wurtzite gallium nitride (P63mc), substitutional Na on the Ga site, charge -1, Cs but nearly C3v symmetry, local vibrational mode: the 6th highest of 8, in a phonon gap
functional: r²SCAN
modal KE fraction (N neighbour, 2.20 Å from defect Na): 0.32
fractional contribution to the mode's kinetic energy from the larger contributor of 2 nitrogen atoms 2.19 Å from the defect's sodium: 0.23
kinetic energy distribution (KED) fraction for the Na atom in the defect: 0.17
fraction of the mode's kinetic energy on an N atom 2.19 Å from the defect's Na (smaller fraction of 2 such atoms): 0.12

zinc-blende InP (F-43m), C on P's site next to O on P's site, charge 0, Cs symmetry, local vibrational mode: the 6th highest of 6, in a phonon gap
functional: r²SCAN
remark: the structure may be metastable in r2SCAN
kinetic energy distribution (KED) fraction for the O atom in the defect: 0.78
modal KE fraction (In neighbour, 2.21 Å from defect O): 0.05
fractional contribution to the mode's kinetic energy from the larger contributor of 2 indium atoms 2.22 Å from the defect's oxygen: 0.05
fraction of the mode's kinetic energy on an In atom 2.22 Å from the defect's O (smaller fraction of 2 such atoms): 0.05
angle between ⟨111⟩ and the displacement of the defect O atom: 0 degrees